formula & space group & case & functional & mean lateral strain ε_lat [%] \\
\hline
HfTi4N5 & I4/m & +2% uniaxial strain along [001] & r²SCAN & -0.334 \\
ordered Ge₁.₅Si₁.₅N₄ & No. 146 & uniaxial strain ∥ [0001]: -3.6% & GGA-PBEsol & 0.742 \\
Co₃IrRu₃ & No. 156 & uniaxial strain ∥ [0001]: -3% & GGA-PBE & 0.776 \\
CuPt-ordered Ga₀.₅Al₀.₅As & - & uniaxial strain ∥ [0001]: -0.75% & LDA & 0.156 \\
SnBiSbSe4 & R3m & -2% uniaxial strain along [0001] & r²SCAN & 0.639 \\
Mo₃TaS₈ & No. 187 & uniaxial strain ∥ [0001]: +1.5% & r²SCAN+D3(BJ) & -0.039 \\
TaW2MoS8 & P3m1 & +1.5% uniaxial strain along [1-100] & r²SCAN+D3(BJ) & -0.275 \\
Mn3Ir & P63/mmc & +3% uniaxial strain along [1-100] & GGA-PBE & -0.783 \\
Co₂FeSi₆ & No. 164 & uniaxial strain ∥ [0001]: +1% & GGA-PBEsol & -0.338 \\
ZnMn₃F₈ & No. 111 & uniaxial strain ∥ [001]: -1.2% & GGA-PBEsol & 0.379 \\
rutile-type IrO₂ & - & uniaxial strain ∥ [001]: +1% & r²SCAN & -0.331 \\
Hg₃STe₂ & No. 156 & uniaxial strain ∥ [0001]: +0.75% & GGA-PBEsol & -0.241 \\